Relaxed structures from a DFT study of SiH3 adsorbed on Si-terminated CoSi2(111) precovered with 3.4 acac per nm²

They can include metastable forms and reference structures, such as a clean host or a free molecule. Learned potentials proposed many of the starting structures, and made any amorphous part.

A slab (C25Co48H38O10Si97), relaxed in rev-vdW-DF2 with the first 72 atoms held:
218
Lattice="13.1029 0 0 -6.5515 11.3475 0 0 0 30" pbc="T T F"
Si 4.368 0 6
Si 10.919 0 6
Si 1.092 1.891 6
Si 7.643 1.891 6
Si -2.184 3.783 6
Si 4.368 3.783 6
Si 1.092 5.674 6
Si 7.643 5.674 6
Si -2.184 7.565 6
Si 4.368 7.565 6
Si -5.46 9.456 6
Si 1.092 9.456 6
Co 2.184 0 6.772
Co 8.735 0 6.772
Co -1.092 1.891 6.772
Co 5.46 1.891 6.772
Co 2.184 3.783 6.772
Co 8.735 3.783 6.772
Co -1.092 5.674 6.772
Co 5.459 5.674 6.772
Co -4.368 7.565 6.772
Co 2.184 7.565 6.772
Co -1.092 9.456 6.772
Co 5.459 9.456 6.772
Si 0 0 7.544
Si 6.551 0 7.544
Si 3.276 1.891 7.544
Si 9.827 1.891 7.544
Si 0 3.783 7.544
Si 6.551 3.783 7.544
Si -3.276 5.674 7.544
Si 3.276 5.674 7.544
Si 0 7.565 7.544
Si 6.551 7.565 7.544
Si -3.276 9.456 7.544
Si 3.276 9.456 7.544
Si 2.184 0 9.088
Si 8.735 0 9.088
Si -1.092 1.891 9.088
Si 5.46 1.891 9.088
Si 2.184 3.783 9.088
Si 8.735 3.783 9.088
Si -1.092 5.674 9.088
Si 5.459 5.674 9.088
Si -4.368 7.565 9.088
Si 2.184 7.565 9.088
Si -1.092 9.456 9.088
Si 5.459 9.456 9.088
Co 0 0 9.861
Co 6.551 0 9.861
Co 3.276 1.891 9.861
Co 9.827 1.891 9.861
Co 0 3.783 9.861
Co 6.551 3.783 9.861
Co -3.276 5.674 9.861
Co 3.276 5.674 9.861
Co 0 7.565 9.861
Co 6.551 7.565 9.861
Co -3.276 9.456 9.861
Co 3.276 9.456 9.861
Si 4.368 0 10.633
Si 10.919 0 10.633
Si 1.092 1.891 10.633
Si 7.643 1.891 10.633
Si -2.184 3.783 10.633
Si 4.368 3.783 10.633
Si 1.092 5.674 10.633
Si 7.643 5.674 10.633
Si -2.184 7.565 10.633
Si 4.368 7.565 10.633
Si -5.46 9.456 10.633
Si 1.092 9.456 10.633
Si 6.555 0.027 12.129
Si 9.824 1.918 12.133
Si -3.273 5.693 12.138
Si 0.043 7.527 12.148
Si 6.558 7.587 12.133
Si -3.271 9.455 12.128
Si 3.295 9.458 12.128
Si 6.548 11.339 12.126
Si 3.276 1.928 12.152
Si 0.032 3.797 12.151
Si 6.486 3.805 12.157
Si 3.278 5.65 12.155
Co 1.087 1.885 12.915
Co 4.381 0.034 12.99
Co 10.926 0.039 12.989
Co 7.618 1.956 13.002
Co -2.157 3.815 12.999
Co 7.623 5.713 13.007
Co -2.153 7.563 13.008
Co 4.39 7.584 13.028
Co -5.436 9.483 13.023
Co 1.131 9.467 12.986
Co 4.28 3.785 13.233
Co 1.162 5.613 13.165
Si 2.177 0.028 13.526
Si 8.726 0.036 13.473
Si -1.061 1.895 13.544
Si 8.732 3.817 13.495
Si -1.069 9.464 13.452
Si 5.467 9.478 13.526
Si 5.428 1.897 13.611
Si -1.051 5.672 13.569
Si 5.442 5.665 13.582
Si -4.359 7.569 13.552
Si 2.203 7.557 13.562
Si 2.098 3.625 13.819
Si 7.225 1.23 15.229
Si 0.838 1.399 15.225
Si 10.492 3.134 15.185
Si 0.714 8.771 15.202
Si 7.258 8.805 15.245
Si -2.574 10.616 15.169
Si 3.988 10.731 15.207
Si 7.253 5.021 15.254
Si -2.603 6.848 15.258
Si 4.018 6.896 15.281
Si 0.757 5.011 15.428
Si 3.934 3.064 15.503
Co -1.493 8.709 15.5
Co 1.764 10.681 15.546
Co 8.316 3.112 15.595
Co 5.054 8.804 15.639
Co 5.047 1.129 15.749
Co 11.631 1.259 15.704
Co 5.079 4.948 15.736
Co -1.471 4.973 15.686
Co 1.847 6.9 15.724
Co 8.312 6.894 15.693
Co -4.774 10.689 15.653
Co 1.782 3.185 16.434
Si 9.385 1.208 16.482
Si -0.503 3.108 16.521
Si -0.398 6.936 16.542
Si -3.599 8.752 16.524
Si 2.885 8.932 16.517
Si -0.388 10.573 16.504
Si 6.115 10.719 16.546
Si 6.221 3.019 16.646
Si 9.456 4.959 16.564
Si 6.098 6.925 16.581
Si 2.941 1.008 16.713
Si 3.016 5.088 16.792
H 7.44 9.041 17.828
H 1.394 3.594 17.897
H 7.348 5.283 17.883
H 2.567 7.149 17.895
O 8.905 1.284 18.15
O -0.251 9.797 18.066
O -0.46 6.973 18.254
O -3.273 8.778 18.318
O 2.909 9.425 18.255
O 6.301 2.727 18.368
O 9.73 4.964 18.36
O 5.785 7.073 18.37
O 5.818 10.777 18.378
Si 2.07 2.112 18.502
O 3.245 5.044 18.613
C 7.598 5.733 18.845
C -5.426 9.481 18.794
H 11.127 2.901 19.042
C 2.802 7.26 18.967
H 0.817 1.577 19.112
C 9.198 2.01 19.209
C 8.905 5.514 19.231
C -4.117 9.294 19.192
C 6.629 6.635 19.281
C 2.939 8.596 19.277
C 6.696 10.357 19.253
H 11.149 1.168 19.368
C -0.315 9.783 19.359
C 6.851 2.91 19.545
C 3.102 6.019 19.489
C -0.277 7.264 19.509
H 5.312 0.338 19.592
C 10.626 2.099 19.62
H 2.91 2.623 19.633
H 7.048 0.332 19.891
C 8.178 2.644 19.917
C -0.256 8.557 20.047
H 5.376 4.304 20.133
H 0.798 5.519 20.086
C -0.426 11.097 20.054
H -0.944 5.343 20.155
C -0.126 6.046 20.37
H -2.878 6.743 20.372
C 9.524 5.905 20.529
C -3.536 9.712 20.504
H -3.308 10.794 20.484
C 5.882 3.426 20.558
C 3.144 9.245 20.604
H 4.059 9.855 20.584
H 10.728 2.339 20.69
H 5.092 2.675 20.736
C 6.46 7.184 20.662
H 5.54 7.779 20.706
H -2.595 9.176 20.676
C 6.578 10.88 20.653
H 12.222 0.135 20.763
H 2.306 9.934 20.8
H 0.885 0.176 20.899
H 8.452 3.016 20.908
H 10.111 5.059 20.92
C 3.268 5.652 20.933
H 7.301 7.84 20.932
H 2.993 4.599 21.085
H -0.192 8.616 21.136
H -0.603 10.991 21.133
H 4.308 5.776 21.268
H 8.778 6.192 21.278
H -4.228 9.532 21.337
H -0.098 6.279 21.443
H 6.417 6.378 21.412
H 3.199 8.513 21.42
H 6.56 10.057 21.384
H 6.361 3.679 21.514
H 2.635 6.29 21.565

A slab (C25Co48H38O10Si97), relaxed in rev-vdW-DF2 with the first 72 atoms held:
218
Lattice="13.1029 0 0 -6.5515 11.3475 0 0 0 30" pbc="T T F"
Si 4.368 0 6
Si 10.919 0 6
Si 1.092 1.891 6
Si 7.643 1.891 6
Si -2.184 3.783 6
Si 4.368 3.783 6
Si 1.092 5.674 6
Si 7.643 5.674 6
Si -2.184 7.565 6
Si 4.368 7.565 6
Si -5.46 9.456 6
Si 1.092 9.456 6
Co 2.184 0 6.772
Co 8.735 0 6.772
Co -1.092 1.891 6.772
Co 5.46 1.891 6.772
Co 2.184 3.783 6.772
Co 8.735 3.783 6.772
Co -1.092 5.674 6.772
Co 5.459 5.674 6.772
Co -4.368 7.565 6.772
Co 2.184 7.565 6.772
Co -1.092 9.456 6.772
Co 5.459 9.456 6.772
Si 0 0 7.544
Si 6.551 0 7.544
Si 3.276 1.891 7.544
Si 9.827 1.891 7.544
Si 0 3.783 7.544
Si 6.551 3.783 7.544
Si -3.276 5.674 7.544
Si 3.276 5.674 7.544
Si 0 7.565 7.544
Si 6.551 7.565 7.544
Si -3.276 9.456 7.544
Si 3.276 9.456 7.544
Si 2.184 0 9.088
Si 8.735 0 9.088
Si -1.092 1.891 9.088
Si 5.46 1.891 9.088
Si 2.184 3.783 9.088
Si 8.735 3.783 9.088
Si -1.092 5.674 9.088
Si 5.459 5.674 9.088
Si -4.368 7.565 9.088
Si 2.184 7.565 9.088
Si -1.092 9.456 9.088
Si 5.459 9.456 9.088
Co 0 0 9.861
Co 6.551 0 9.861
Co 3.276 1.891 9.861
Co 9.827 1.891 9.861
Co 0 3.783 9.861
Co 6.551 3.783 9.861
Co -3.276 5.674 9.861
Co 3.276 5.674 9.861
Co 0 7.565 9.861
Co 6.551 7.565 9.861
Co -3.276 9.456 9.861
Co 3.276 9.456 9.861
Si 4.368 0 10.633
Si 10.919 0 10.633
Si 1.092 1.891 10.633
Si 7.643 1.891 10.633
Si -2.184 3.783 10.633
Si 4.368 3.783 10.633
Si 1.092 5.674 10.633
Si 7.643 5.674 10.633
Si -2.184 7.565 10.633
Si 4.368 7.565 10.633
Si -5.46 9.456 10.633
Si 1.092 9.456 10.633
Si 6.554 0.027 12.129
Si 9.823 1.918 12.133
Si -3.274 5.693 12.139
Si 0.042 7.527 12.148
Si 6.557 7.587 12.133
Si -3.272 9.454 12.128
Si 3.294 9.458 12.127
Si 6.546 11.338 12.126
Si 3.275 1.928 12.152
Si 0.031 3.797 12.152
Si 6.484 3.804 12.157
Si 3.277 5.65 12.155
Co 1.086 1.885 12.915
Co 4.379 0.033 12.991
Co 10.925 0.039 12.988
Co 7.616 1.955 13.002
Co -2.159 3.815 12.999
Co 7.621 5.713 13.007
Co -2.154 7.562 13.009
Co 4.389 7.583 13.028
Co -5.437 9.483 13.023
Co 1.13 9.466 12.986
Co 4.278 3.784 13.233
Co 1.16 5.612 13.166
Si 2.176 0.028 13.526
Si 8.725 0.036 13.473
Si -1.063 1.896 13.543
Si 8.731 3.817 13.495
Si -1.071 9.463 13.453
Si 5.465 9.477 13.526
Si 5.426 1.897 13.61
Si -1.053 5.672 13.57
Si 5.44 5.664 13.581
Si -4.36 7.569 13.552
Si 2.202 7.557 13.562
Si 2.096 3.625 13.819
Si 7.223 1.23 15.229
Si 0.835 1.398 15.225
Si 10.489 3.135 15.186
Si 0.712 8.77 15.203
Si 7.255 8.804 15.245
Si -2.577 10.615 15.169
Si 3.986 10.73 15.206
Si 7.251 5.021 15.254
Si -2.606 6.848 15.259
Si 4.015 6.895 15.28
Si 0.754 5.01 15.429
Si 3.931 3.063 15.503
Co -1.496 8.709 15.502
Co 1.761 10.68 15.545
Co 8.314 3.112 15.595
Co 5.05 8.803 15.637
Co 5.044 1.129 15.748
Co 11.628 1.258 15.703
Co 5.076 4.947 15.734
Co -1.474 4.973 15.689
Co 1.844 6.899 15.724
Co 8.309 6.893 15.694
Co -4.777 10.688 15.653
Co 1.779 3.183 16.434
Si 9.383 1.207 16.481
Si -0.505 3.106 16.521
Si -0.4 6.936 16.545
Si -3.603 8.752 16.526
Si 2.882 8.931 16.518
Si -0.39 10.573 16.503
Si 6.111 10.718 16.544
Si 6.219 3.018 16.646
Si 9.453 4.959 16.567
Si 6.095 6.924 16.579
Si 2.939 1.007 16.712
Si 3.014 5.086 16.792
H 7.431 9.038 17.826
H 1.391 3.59 17.898
H 7.341 5.281 17.881
H 2.571 7.144 17.893
O 8.902 1.281 18.149
O -0.252 9.799 18.065
O -0.46 6.974 18.256
O -3.283 8.779 18.322
O 2.9 9.42 18.258
O 6.296 2.726 18.368
O 9.722 4.965 18.363
O 5.775 7.069 18.367
O 5.808 10.774 18.374
Si 2.066 2.108 18.502
O 3.241 5.039 18.613
C 7.587 5.728 18.845
C -5.439 9.475 18.794
H 11.119 2.907 19.045
C 2.797 7.254 18.968
H 0.814 1.569 19.11
C 9.194 2.006 19.208
C 8.894 5.511 19.234
C -4.131 9.289 19.195
C 6.616 6.628 19.28
C 2.925 8.591 19.28
C 6.681 10.35 19.252
H 11.149 1.172 19.362
C -0.336 9.789 19.357
C 6.846 2.904 19.546
C 3.093 6.013 19.49
C -0.289 7.27 19.512
H 5.271 0.335 19.573
C 10.622 2.099 19.619
H 2.904 2.619 19.634
H 7.003 0.346 19.895
C 8.173 2.638 19.918
C -0.277 8.564 20.048
C -0.467 11.103 20.047
H 5.367 4.293 20.14
H 0.786 5.527 20.098
H -0.957 5.351 20.162
C -0.14 6.055 20.377
H -2.894 6.739 20.38
C 9.508 5.901 20.535
C -3.557 9.705 20.511
H -3.335 10.787 20.498
C 5.876 3.413 20.561
C 3.117 9.24 20.608
H 4.037 9.841 20.601
H 10.724 2.335 20.69
H 5.088 2.66 20.737
C 6.44 7.174 20.662
H 5.516 7.763 20.704
H -2.615 9.172 20.685
C 6.556 10.869 20.653
H 12.191 0.11 20.763
H 2.282 9.937 20.791
H 0.854 0.179 20.898
H 8.446 3.007 20.91
H 10.094 5.055 20.927
C 3.253 5.643 20.934
H 7.277 7.836 20.933
H 2.969 4.591 21.083
H -0.224 8.624 21.137
H -0.657 10.998 21.124
H 4.293 5.757 21.272
H 8.759 6.186 21.281
H -4.252 9.517 21.341
H -0.116 6.291 21.45
H 6.402 6.367 21.411
H 3.154 8.508 21.425
H 6.552 10.046 21.383
H 6.354 3.664 21.517
H 2.624 6.284 21.566

A slab (C25Co48H38O10Si97), relaxed in rev-vdW-DF2 with the first 72 atoms held:
218
Lattice="13.1029 0 0 -6.5515 11.3475 0 0 0 30" pbc="T T F"
Si 4.368 0 6
Si 10.919 0 6
Si 1.092 1.891 6
Si 7.643 1.891 6
Si -2.184 3.783 6
Si 4.368 3.783 6
Si 1.092 5.674 6
Si 7.643 5.674 6
Si -2.184 7.565 6
Si 4.368 7.565 6
Si -5.46 9.456 6
Si 1.092 9.456 6
Co 2.184 0 6.772
Co 8.735 0 6.772
Co -1.092 1.891 6.772
Co 5.46 1.891 6.772
Co 2.184 3.783 6.772
Co 8.735 3.783 6.772
Co -1.092 5.674 6.772
Co 5.459 5.674 6.772
Co -4.368 7.565 6.772
Co 2.184 7.565 6.772
Co -1.092 9.456 6.772
Co 5.459 9.456 6.772
Si 0 0 7.544
Si 6.551 0 7.544
Si 3.276 1.891 7.544
Si 9.827 1.891 7.544
Si 0 3.783 7.544
Si 6.551 3.783 7.544
Si -3.276 5.674 7.544
Si 3.276 5.674 7.544
Si 0 7.565 7.544
Si 6.551 7.565 7.544
Si -3.276 9.456 7.544
Si 3.276 9.456 7.544
Si 2.184 0 9.088
Si 8.735 0 9.088
Si -1.092 1.891 9.088
Si 5.46 1.891 9.088
Si 2.184 3.783 9.088
Si 8.735 3.783 9.088
Si -1.092 5.674 9.088
Si 5.459 5.674 9.088
Si -4.368 7.565 9.088
Si 2.184 7.565 9.088
Si -1.092 9.456 9.088
Si 5.459 9.456 9.088
Co 0 0 9.861
Co 6.551 0 9.861
Co 3.276 1.891 9.861
Co 9.827 1.891 9.861
Co 0 3.783 9.861
Co 6.551 3.783 9.861
Co -3.276 5.674 9.861
Co 3.276 5.674 9.861
Co 0 7.565 9.861
Co 6.551 7.565 9.861
Co -3.276 9.456 9.861
Co 3.276 9.456 9.861
Si 4.368 0 10.633
Si 10.919 0 10.633
Si 1.092 1.891 10.633
Si 7.643 1.891 10.633
Si -2.184 3.783 10.633
Si 4.368 3.783 10.633
Si 1.092 5.674 10.633
Si 7.643 5.674 10.633
Si -2.184 7.565 10.633
Si 4.368 7.565 10.633
Si -5.46 9.456 10.633
Si 1.092 9.456 10.633
Si 6.56 0.021 12.132
Si 9.817 1.919 12.135
Si -3.275 5.689 12.139
Si 6.559 7.58 12.131
Si -3.262 9.457 12.127
Si 3.293 9.461 12.126
Si 6.545 11.34 12.122
Si 3.277 1.927 12.15
Si 0.028 3.803 12.156
Si 6.493 3.804 12.16
Si 3.273 5.654 12.152
Si 0.047 7.523 12.152
Co 1.086 1.885 12.906
Co 4.387 0.033 12.995
Co 10.925 0.044 12.988
Co 7.621 1.949 13.009
Co -2.172 3.821 12.995
Co 7.63 5.707 13.023
Co -2.143 7.559 13.01
Co 4.39 7.589 13.02
Co -5.433 9.484 13.008
Co 1.134 9.462 12.992
Co 4.275 3.79 13.212
Co 1.159 5.611 13.181
Si 2.179 0.029 13.515
Si 8.728 0.032 13.483
Si -1.066 1.906 13.526
Si 8.723 3.806 13.534
Si -4.352 7.576 13.526
Si -1.065 9.46 13.463
Si 5.469 9.482 13.514
Si 5.43 1.904 13.599
Si -1.053 5.662 13.594
Si 5.443 5.669 13.57
Si 2.206 7.555 13.57
Si 2.091 3.623 13.82
Si 7.236 1.229 15.247
Si 0.831 1.392 15.211
Si 10.494 3.152 15.184
Si -2.592 6.864 15.247
Si 0.722 8.765 15.212
Si 7.259 8.808 15.227
Si -2.58 10.61 15.167
Si 3.986 10.723 15.203
Si 7.248 5.002 15.268
Si 4.021 6.9 15.27
Si 0.749 5.017 15.445
Si 3.924 3.075 15.485
Co -1.487 8.714 15.527
Co 8.319 6.892 15.641
Co 5.058 8.802 15.618
Co -4.775 10.685 15.634
Co 1.772 10.675 15.563
Co 5.043 1.129 15.721
Co 11.63 1.266 15.665
Co 8.331 3.1 15.681
Co -1.476 4.994 15.741
Co 5.068 4.962 15.7
Co 1.855 6.895 15.734
Co 1.772 3.169 16.414
Si 9.418 1.15 16.541
Si -0.505 3.1 16.517
Si -3.604 8.745 16.537
Si 2.888 8.91 16.547
Si -0.385 10.586 16.476
Si 6.103 10.729 16.52
Si 6.17 2.992 16.625
Si 9.43 5.065 16.581
Si -0.379 6.955 16.588
Si 6.164 6.956 16.555
Si 2.938 1.009 16.687
Si 3.013 5.074 16.79
H 7.539 9.328 17.741
H 10.213 3.137 17.788
H 6.731 4.972 17.803
H 1.398 3.548 17.899
H 3.552 7.143 17.864
O -0.224 9.849 18.046
O 9.401 0.92 18.328
O -0.301 6.997 18.3
O 6.25 7.223 18.319
O -3.354 8.689 18.344
O 2.931 9.364 18.274
O 5.795 10.814 18.316
O 6.195 2.74 18.401
O 9.546 5.378 18.381
Si 2.049 2.071 18.491
O 3.266 4.939 18.579
C 9.861 3.134 18.817
C -5.435 9.573 18.79
C 6.455 4.99 18.858
C 3.32 7.203 18.927
H 0.801 1.513 19.089
C 9.476 1.868 19.233
C -4.203 9.155 19.244
C 6.635 10.386 19.231
C 6.166 3.718 19.305
C 9.593 4.422 19.28
C 6.279 6.309 19.274
C 3.049 8.512 19.278
C -0.53 9.872 19.305
H 4.65 0.151 19.465
C 3.232 5.931 19.457
C -0.374 7.367 19.549
H 6.329 0.619 19.553
H 2.879 2.573 19.632
C -0.923 11.186 19.885
C -0.495 8.673 20.035
H -1.257 5.575 20.285
H 0.497 5.551 20.256
C -0.367 6.193 20.483
H 12.209 0.336 20.61
H 8.282 0.739 20.605
C 9.118 1.451 20.622
C 2.887 9.109 20.633
C 6.384 10.861 20.628
H 4.721 2.919 20.659
C 5.764 3.279 20.672
C 9.327 4.848 20.691
C 6.255 6.868 20.656
C -3.731 9.171 20.662
H 1.887 9.563 20.729
H 9.422 5.94 20.761
H 7.21 7.388 20.847
H 5.452 7.616 20.75
H 3.623 9.918 20.76
H -3.075 10.036 20.849
C 3.043 5.542 20.891
H -3.137 8.269 20.862
H 6.391 2.434 20.997
H 2.579 4.549 20.958
H 8.299 4.585 20.986
H -0.988 11.163 20.982
H 9.978 0.93 21.077
H -0.628 8.759 21.115
H -5.791 11.221 21.094
H 8.872 2.308 21.259
H 5.989 10.043 21.255
H 5.853 4.084 21.411
H 10.021 4.37 21.398
H 4.005 5.503 21.425
H 6.137 6.094 21.424
H 2.413 6.274 21.415
H 3.027 8.368 21.431
H -4.575 9.223 21.36
H -0.348 6.486 21.541

A slab (C25Co48H38O10Si97), relaxed in rev-vdW-DF2 with the first 72 atoms held:
218
Lattice="13.1029 0 0 -6.5515 11.3475 0 0 0 30" pbc="T T F"
Si 4.368 0 6
Si 10.919 0 6
Si 1.092 1.891 6
Si 7.643 1.891 6
Si -2.184 3.783 6
Si 4.368 3.783 6
Si 1.092 5.674 6
Si 7.643 5.674 6
Si -2.184 7.565 6
Si 4.368 7.565 6
Si -5.46 9.456 6
Si 1.092 9.456 6
Co 2.184 0 6.772
Co 8.735 0 6.772
Co -1.092 1.891 6.772
Co 5.46 1.891 6.772
Co 2.184 3.783 6.772
Co 8.735 3.783 6.772
Co -1.092 5.674 6.772
Co 5.459 5.674 6.772
Co -4.368 7.565 6.772
Co 2.184 7.565 6.772
Co -1.092 9.456 6.772
Co 5.459 9.456 6.772
Si 0 0 7.544
Si 6.551 0 7.544
Si 3.276 1.891 7.544
Si 9.827 1.891 7.544
Si 0 3.783 7.544
Si 6.551 3.783 7.544
Si -3.276 5.674 7.544
Si 3.276 5.674 7.544
Si 0 7.565 7.544
Si 6.551 7.565 7.544
Si -3.276 9.456 7.544
Si 3.276 9.456 7.544
Si 2.184 0 9.088
Si 8.735 0 9.088
Si -1.092 1.891 9.088
Si 5.46 1.891 9.088
Si 2.184 3.783 9.088
Si 8.735 3.783 9.088
Si -1.092 5.674 9.088
Si 5.459 5.674 9.088
Si -4.368 7.565 9.088
Si 2.184 7.565 9.088
Si -1.092 9.456 9.088
Si 5.459 9.456 9.088
Co 0 0 9.861
Co 6.551 0 9.861
Co 3.276 1.891 9.861
Co 9.827 1.891 9.861
Co 0 3.783 9.861
Co 6.551 3.783 9.861
Co -3.276 5.674 9.861
Co 3.276 5.674 9.861
Co 0 7.565 9.861
Co 6.551 7.565 9.861
Co -3.276 9.456 9.861
Co 3.276 9.456 9.861
Si 4.368 0 10.633
Si 10.919 0 10.633
Si 1.092 1.891 10.633
Si 7.643 1.891 10.633
Si -2.184 3.783 10.633
Si 4.368 3.783 10.633
Si 1.092 5.674 10.633
Si 7.643 5.674 10.633
Si -2.184 7.565 10.633
Si 4.368 7.565 10.633
Si -5.46 9.456 10.633
Si 1.092 9.456 10.633
Si 6.565 0.023 12.132
Si 3.274 1.927 12.147
Si 9.821 1.916 12.138
Si -3.273 5.682 12.136
Si 0.05 7.522 12.148
Si 6.557 7.58 12.132
Si -3.265 9.461 12.124
Si 3.297 9.462 12.129
Si 6.541 11.342 12.124
Si 0.023 3.798 12.156
Si 6.499 3.802 12.159
Si 3.274 5.655 12.153
Co 1.083 1.886 12.909
Co 4.386 0.037 12.987
Co 10.924 0.04 12.995
Co 7.627 1.943 13.01
Co -2.172 3.814 13.012
Co 7.633 5.706 13.023
Co -2.143 7.559 12.995
Co 4.391 7.59 13.026
Co -5.437 9.489 13.006
Co 1.14 9.461 12.99
Co 4.28 3.79 13.197
Co 1.154 5.614 13.174
Si -1.062 9.465 13.438
Si 2.18 0.032 13.516
Si 8.729 0.027 13.504
Si -1.066 1.9 13.546
Si 8.725 3.804 13.536
Si -4.354 7.58 13.511
Si 5.468 9.481 13.524
Si 5.436 1.904 13.592
Si -1.055 5.663 13.585
Si 5.446 5.671 13.566
Si 2.208 7.553 13.572
Si 2.094 3.629 13.808
Si 7.238 1.218 15.248
Si 0.837 1.394 15.22
Si 10.499 3.139 15.212
Si -2.591 6.867 15.222
Si 0.729 8.769 15.214
Si 7.259 8.824 15.226
Si -2.566 10.612 15.159
Si 3.997 10.73 15.215
Si 7.257 5 15.281
Si 4.029 6.911 15.287
Si 0.745 5.011 15.435
Si 3.929 3.072 15.465
Co -1.477 8.711 15.474
Co 8.313 6.902 15.62
Co 5.062 8.816 15.644
Co -4.764 10.689 15.638
Co 1.775 10.672 15.604
Co 5.044 1.133 15.708
Co 11.651 1.257 15.696
Co 8.333 3.09 15.667
Co -1.483 4.992 15.732
Co 5.076 4.958 15.683
Co 1.852 6.894 15.737
Co 1.778 3.177 16.401
Si -0.508 3.108 16.546
Si -3.593 8.745 16.48
Si -0.405 10.575 16.492
Si 9.431 1.133 16.561
Si 6.171 2.972 16.62
Si 9.425 5.103 16.563
Si -0.394 6.95 16.559
Si 6.166 6.976 16.556
Si 2.903 8.916 16.565
Si 6.136 10.722 16.575
Si 2.945 1.012 16.686
Si 3.024 5.065 16.749
H 9.256 3.166 17.751
H 6.126 4.973 17.763
H 7.548 9.121 17.841
H 1.43 3.582 17.881
H 2.769 7.055 17.912
O -0.469 9.945 18.104
O -3.22 8.699 18.249
O 9.564 0.922 18.334
O 9.525 5.42 18.338
O -0.454 7.128 18.267
O 6.218 7.228 18.312
O 2.964 9.326 18.307
O 6.304 2.732 18.385
O 5.947 10.839 18.418
Si 2.124 2.125 18.491
O 3.351 4.917 18.509
C 9.559 3.174 18.811
C 6.363 4.992 18.837
C -5.285 9.547 18.8
C 3.107 7.138 18.959
H 0.874 1.625 19.126
C 9.712 1.875 19.244
C -3.984 9.251 19.166
C 6.43 3.695 19.303
C 9.632 4.48 19.262
C 6.381 6.306 19.26
C 3.182 8.469 19.294
C -0.086 9.909 19.345
C 6.874 10.45 19.262
C 3.401 5.872 19.429
H 7.42 0.448 19.487
C -0.051 7.393 19.476
H 3.011 2.617 19.594
H 0.88 5.501 19.776
H 5.719 0.467 19.918
C 0.091 8.684 20
C 0.093 11.222 20.021
C 0.199 6.179 20.316
H 10.813 0.609 20.539
H -0.742 5.625 20.454
C -3.318 9.546 20.47
H 4.385 9.71 20.535
H -2.972 10.597 20.483
C 10.05 1.393 20.615
C 6.654 6.862 20.617
H -2.432 8.909 20.58
C 3.476 9.095 20.611
C -6.271 11.016 20.649
H -0.322 0.581 20.678
C 6.598 3.201 20.699
C 9.813 4.967 20.664
H -3.078 6.045 20.66
H 7.687 7.248 20.657
H 7.488 2.555 20.766
H 4.431 4.648 20.845
C 3.631 5.399 20.825
H 5.987 7.715 20.815
H 2.654 9.777 20.882
H 5.731 2.586 20.994
H 0.39 8.737 21.048
H -5.261 11.26 21.002
H 9.171 0.932 21.097
H 0.356 11.12 21.083
H -2.468 4.436 21.168
H 2.721 4.902 21.205
H 10.41 2.208 21.255
H 8.903 4.79 21.259
H 0.623 6.427 21.298
H -3.997 9.401 21.321
H 6.702 4.026 21.415
H 6.53 6.111 21.407
H 3.598 8.348 21.405
H 6.408 10.278 21.353
H 3.878 6.226 21.501
